When an interstitial copper atom (Cuᵢ) in α-quartz silicon dioxide (P3₂21) (charge +2, spin 1/2, about C1 symmetry, nucleus: O with 2 Si at 1.68 to 1.69 Å and 1 Cu at 1.89 Å, 1.89 Å from the atom with the most spin, mean of 2 alike) is calculated with HSE06, the integrated p spin density inside the atomic PAW sphere is 0.044 electrons.
When Ge on N's site in beta-Si3N4 (P63/m) (charge -2, spin 1/2, on the N site with 3 Si at a mean 1.74 Å, about Cs symmetry, nucleus: N with 3 Si at 1.72 to 1.76 Å, 3.09 Å from the atom with the most spin) is calculated with HSE06 (remark: this charge is never the stable one), the integrated p spin density inside the atomic PAW sphere is 0.019 electrons.
When a complex of a vacant germanium site and an interstitial hydrogen atom (Va_Ge–Hᵢ) in rutile germania (P4₂/mnm) (charge -2, spin 1/2, about Cs symmetry, nucleus: O with 3 Ge at 1.87 to 1.91 Å, 2.66 Å from the atom with the most spin, mean of 2 alike) is calculated with HSE06, the integrated p spin density inside the atomic PAW sphere is 0.016 electrons.
When F on O's site next to a vacancy of Si in Si2N2O (Cmc21) (charge -1, spin 1, about C1 symmetry, nucleus: N with 2 Si at 1.69 to 1.71 Å, 3.04 Å from the atom with the most spin) is calculated with HSE06, the integrated p spin density inside the atomic PAW sphere is 0.500 electrons.
We ran HSE06 on a native hafnium interstitial (Hfᵢ) in monoclinic hafnia (charge -1, spin 1/2, about C1 symmetry, nucleus: O with 5 Hf at 2.12 to 2.30 Å, 2.19 Å from the atom with the most spin) and found that its integrated p spin density inside the atomic PAW sphere is 0.003 electrons.
We ran HSE06 on a vacancy of Ti in anatase TiO2 (I41/amd) (charge 0, spin 1, about C1 symmetry, nucleus: O with 1 O at 1.21 Å, part of the defect and with the most spin) (remark: the state is in doubt) and found that its integrated p spin density inside the atomic PAW sphere is 0.850 electrons.
When copper at the zirconium position (Cu_Zr) in monoclinic zirconium dioxide (charge +1, spin 1, about C1 symmetry, nucleus: O with 3 Zr at 2.04 to 2.19 Å, 2.85 Å from the atom with the most spin) is calculated with HSE06 (remark: a lower, rearranged state exists), the integrated p spin density inside the atomic PAW sphere is 0.023 electrons.
We ran HSE06 on a complex of a vacant boron site and an interstitial hydrogen atom (Va_B–Hᵢ) in h-boron nitride (P6₃/mmc) (at the measured lattice, charge -1, spin 1/2, about C2v symmetry, nucleus: N with 2 B at 1.39 to 1.41 Å, with the most spin, mean of 2 alike) and found that its integrated p spin density inside the atomic PAW sphere is 0.314 electrons.
We ran HSE06 on a substitutional nitrogen dopant (N_Si) in silicon (charge 0, spin 1/2, about C3v symmetry, nucleus: N with 3 Si at 1.84 Å, part of the defect, 3.14 Å from the atom with the most spin) and found that its integrated p spin density inside the atomic PAW sphere is 0.029 electrons.
We ran HSE06 on a complex of lithium at the zinc position and a vacant oxygen site (Li_Zn–Va_O) in IGZO (P2/m) (Ga and Zn ordered in rows, charge 0, spin 1/2, on the O site with 3 In and 1 Zn at a mean 2.12 Å, about Cs symmetry, nucleus: O with 1 Ga at 1.98 Å and 3 In at 2.19 to 2.23 Å, 2.19 Å from the atom with the most spin, mean of 2 alike) (remark: this charge is never the stable one) and found that its integrated p spin density inside the atomic PAW sphere is 0.045 electrons.
When a complex of nitrogen at the oxygen position and silicon at the indium position (N_O–Si_In) in c-indium(III) oxide (charge +3, spin 1/2, on the In site with 6 O at a mean 2.19 Å, about C1 symmetry, nucleus: N with 1 O at 1.36 Å and 1 Si at 1.79 Å, part of the defect and with the most spin) is calculated with HSE06, the integrated p spin density inside the atomic PAW sphere is 0.479 electrons.
We ran HSE06 on iron at the hafnium position (Fe_Hf) in HZO (Pc) (polar orthorhombic phase, Hf and Zr in alternate (001) planes, charge +2, spin 2, about C1 symmetry, nucleus: O with 1 Fe at 1.87 Å, 1 Hf at 2.14 Å and 2 Zr at 2.16 to 2.35 Å, 1.87 Å from the atom with the most spin) (remark: a lower, rearranged state exists; the ground state is unsure) and found that its integrated p spin density inside the atomic PAW sphere is -0.058 electrons.
We ran HSE06 on a complex of an interstitial hydrogen atom and a native nitrogen interstitial (Hᵢ–Nᵢ) in gallium(III) nitride (charge +1, spin 1/2, about C1 symmetry, nucleus: N with 1 N at 1.34 Å and 2 Ga at 1.91 to 1.92 Å, part of the defect and with the most spin) and found that its integrated p spin density inside the atomic PAW sphere is 0.442 electrons.
We ran HSE06 on arsenic at the oxygen position (As_O) in β-gallium(III) oxide (charge 0, spin 1/2, on the O site with 3 Ga at a mean 1.91 Å, about Cs symmetry, nucleus: O with 3 Ga at 1.84 to 1.96 Å, 3.2 Å from the atom with the most spin, mean of 2 alike) (remark: this charge is never the stable one) and found that its integrated p spin density inside the atomic PAW sphere is 0.019 electrons.
We ran HSE06 on C on O's site in MgO (Fm-3m) (charge +3, spin 1/2, about Cs symmetry, nucleus: O with 6 Mg at 2.07 to 2.15 Å, 2.48 Å from the atom with the most spin) (remark: this charge is never the stable one) and found that its integrated p spin density inside the atomic PAW sphere is 0.045 electrons.
We ran HSE06 on a vacant aluminum site (Va_Al) in alpha-aluminum oxide (R3̄c) (charge 0, spin 3/2, about C3 symmetry, nucleus: O with 4 Al at 1.86 to 2.08 Å, 2.29 Å from the atom with the most spin, mean of 3 alike) (remark: the ground state is unsure) and found that its integrated p spin density inside the atomic PAW sphere is 0.125 electrons.